The reaction Ru(tmm)(CO)3 → Ru(tmm)(CO)2* + CO* (Ru(tmm)(CO)3 = tricarbonyl(trimethylenemethane)ruthenium) at a full inhibitor layer of diethyl disulfide (bound by Et2S2 → 2 C2H5S*; 2.8 per nm²) on clean TiN (100) facet (1.78 nm² cell, gas at 10 Pa) was studied in transition-state theory on optB88-vdW//r2SCAN+rVV10 (remark: not checked against measurements; with estimated vibrations), where its decadic logarithm of the reverse reaction rate constant, k in s⁻¹, at 250 °C equals 0.0. Within transition-state theory on optB88-vdW//r2SCAN+rVV10, the reaction MoCl5 → MoCl4* + Cl* at a full inhibitor layer of butyltrihydroxysilane (bound by Si(nBu)(OH)3 → SiC4H11O3* + ½ H2; 5.2 per nm²), less one molecule per cell, on bare Mo(110) (1.54 nm² cell, gas at 10 Pa) (remark: not checked against measurements; each molecule is taken to wait as the bound ion; from a constrained structure, not a true saddle; the reference layer relaxed to a lower form; the top is only an upper limit; the top may be a constrained point on the way into the layer; with estimated vibrations) is found to have a decadic logarithm of the reverse reaction rate constant, k in s⁻¹, at 400 °C of 5.7.